BEEF-vdW run on tetragonal Sc₄CSb₂ (I4/mmm), Bi at the Sb position, 1 in 10 finished: N(E) within ~0.4 eV of EF = 0.768 states/eV per atom
r2SCAN run on orthorhombic Al₁₀Ni₃CoTi₂ (Amm2) finished: V/N = 13.6 Å^3/atom
HSE06 run on Al2B2P3As (P3m1), (11-20) surface, 7.0 Å film finished: calculated VBM–CBM gap = 1.86 eV
r²SCAN+SOC run on cubic InPdZr₆ (Pm3̄), Cd at the In position, 1 in 4 finished: N(E) within ~0.4 eV of EF = 1.040 states/eV per atom